According to HSE06, a La_Hf-Si_Hf pair in zircon-type HfO4Si (charge -2, spin 1/2, about C1 symmetry, nucleus: O with 2 Si at 1.64 to 1.71 Å and 1 La at 2.46 Å, 1.71 Å from the atom with the most spin) has a ¹⁷O principal hyperfine coupling constant (smallest in magnitude) of -53.3 MHz, a ¹⁷O HFC principal value A_ii (second largest in magnitude) of -53.7 MHz, a ¹⁷O principal hyperfine coupling constant (largest in magnitude) of -71.3 MHz and a core-polarization contribution to the ¹⁷O isotropic hyperfine coupling constant of 3.45 MHz.

At the harmonic transition-state theory on RPBE//rev-vdW-DF2 level, the reaction H2O2* → 2 OH* on Ir(111) precovered with 1.9 hfac per nm² (1.61 nm² cell, hfac: hexafluoroacetylacetonate) (remark: the layer rearranges into a higher form than its reference, and a lower one may exist; the saddle has no imaginary mode on a rigid slab; the saddle is mainly another motion than the bond's breaking) shows a log10 k_b (s⁻¹ per site, unit coverages) at 300 °C of -5.5.